DFT results

MACE-MPA-0 (machine-learned potential) run on monoclinic SnInPd3Ni3 (Pm), (010) plane strained biaxially by -1% finished: energy difference ΔE with respect to the unstrained lattice = 2.111 meV per atom, avg. in-plane stress (+ = tension) = -2.350 GPa
CHGNet 0.3.0 (machine-learned potential) run on rhombohedral ZnCuNiY (R3m), +2% [11-20] uniaxial strain finished: energy difference ΔE with respect to the unstrained lattice = 1.271 meV per atom, uniaxial stress (+ tensile, − compressive) = 1.256 GPa
PET-OMat-S (machine-learned potential) run on cubic IrBa2O6 (Fm-3m), (110) plane strained biaxially by +3% finished: energy difference ΔE with respect to the unstrained lattice = 6.459 meV per atom, avg. in-plane stress (+ = tension) = 2.118 GPa
PBEsol run on tetragonal Ti3Sr2BaO9 (P4/mmm), (100) plane strained biaxially by +1% finished: energy difference ΔE with respect to the unstrained lattice = 2.516 meV per atom, avg. in-plane stress (+ = tension) = 3.548 GPa